DFT results

interstitial B at the Σ5 (310)[001] symmetric tilt grain boundary in CsCl-type NiAl, one solute atom per 0.78 nm²
functional: r2SCAN meta-GGA
remark: not checked against measurements
most negative segregation energy from an interstitial site in bulk NiAl (negative if segregation is favoured): -3.61 eV

interstitial C at the coincidence interface of NiAl(110) with O-terminated α-quartz SiO2(0001), one solute atom per 1.74 nm², matched at 15:8 surface cells, rotated by 30°, SiO2 strained by 2.9% and 0.8%
functional: RPBE
remark: not checked against measurements; an idealized interface, with no sites tried inside the SiO2; the partner has distorted
most negative segregation energy from an interstitial site in bulk NiAl (negative if segregation is favoured): -2.04 eV

boron incorporated interstitially at the coincidence phase boundary between (110)-oriented NiAl and (0001)-oriented ruthenium, lowest-energy interstice, 1 solute/0.93 nm², 8:15 surface cells, 30° twist, -0.2% and -2.2% strain in Ru
functional: r2SCAN meta-GGA
remark: not checked against measurements; an idealized interface, with no sites tried inside the Ru
E_seg relative to a bulk NiAl interstitial site (negative = bound): -3.16 eV

interstitial C at the metastable form of the coincidence interface of NiAl(110) with N-terminated wurtzite AlN(000-1), area per solute 0.93 nm², supercell with 8:11 surface cells, rotation angle 12.4°, in-plane strains in AlN of 3.7% and -2.7%
functional: r2SCAN meta-GGA
remark: not checked against measurements; an idealized interface, with no sites tried inside the AlN; the clean interface may be only metastable
most negative segregation energy from an interstitial site in bulk NiAl (negative if segregation is favoured): -2.20 eV

interstitial F at the coincidence interface of NiAl(110) with Si-terminated 3C-SiC(111), area per solute 1.16 nm², supercell with 10:14 surface cells, rotation angle 10.9°, in-plane strains in SiC of 1.4% and -0.6%
functional: DFT (PBEsol)
remark: not checked against measurements; an idealized interface, with no sites tried inside the SiC
most negative segregation energy from an interstitial site in bulk NiAl (negative if segregation is favoured): -2.63 eV

interstitial C at the coincidence interface of NiAl(110) with bcc Ta(110), area per solute 0.70 nm², surface cell ratio 2:3, relative rotation 0°, residual Ta strain 0.1% / 0.1%
functional: RPBE
remark: not checked against measurements; an idealized interface, with no sites tried inside the Ta
most negative segregation energy from an interstitial site in bulk NiAl (negative if segregation is favoured): -3.50 eV

interstitial H at the coincidence interface of NiAl(110) with two sheets of graphene, 1 solute per 1.04 nm², 9:20 surface-cell coincidence, twist 30°, graphene strain 0.8% and -1.2%
functional: RPBE+D4
remark: not checked against measurements; an idealized interface, with no sites tried inside the graphene
most negative segregation energy from an interstitial site in bulk NiAl (negative if segregation is favoured): -1.06 eV

interstitial C at the coincidence interface of NiAl(110) with Ta-terminated WC-type TaN(0001), most stable interstitial site, one solute atom per 1.51 nm², matched at 13:20 surface cells, rotated by 16.1°, TaN strained by 1.5% and -0.6%
functional: r2SCAN meta-GGA
remark: not checked against measurements; an idealized interface, with no sites tried inside the TaN
E_seg relative to a bulk NiAl interstitial site (negative = bound): -3.01 eV